r2SCAN gives Mo occupying an interfacial Si site in the coherent C54 TiSi2(001)/O-terminated α-quartz SiO2(0001) heterostructure (substituting for Si 1.3 Å from the interface plane, one solute atom per 0.59 nm², matched at 1:1 surface cells, rotated by 0.1°, SiO2 strained by -2.9% and -3.4%, with a the shortest axis and c the longest) (remark: not checked against measurements; an idealized interface, with no sites tried inside the SiO2; may not be fully relaxed) a solute binding energy relative to a substitutional site in bulk TiSi2, negative if bound of -1.41 eV.